Task: estimate the DFT (r2SCAN) result for LaCo2SnSb (P4/nmm, No. 129).
Answer: electrons per atom (filled shells, Sn 5s) 1.4, band centre from the Fermi level (filled shells, Sn 5s) -7.69 eV, electrons per atom (filled shells, Sn 5p) 2.8, band centre from the Fermi level (filled shells, Sn 5p) -3.14 eV, electrons per atom (filled shells, Sb 5s) 1.5 and band centre from the Fermi level (filled shells, Sb 5s) -10.04 eV

Q: What does DFT (r2SCAN) give for Sc6Ni5Cu (Cmmm)?
A: The electrons per atom (filled shells, Sc 3d) is 2.0, the band centre from the Fermi level (filled shells, Sc 3d) is -2.16 eV, the electrons per atom (filled shells, Ni 3d) is 8.9, the band centre from the Fermi level (filled shells, Ni 3d) is -2.09 eV, the electrons per atom (filled shells, Cu 3d) is 9.7 and the band centre from the Fermi level (filled shells, Cu 3d) is -3.51 eV.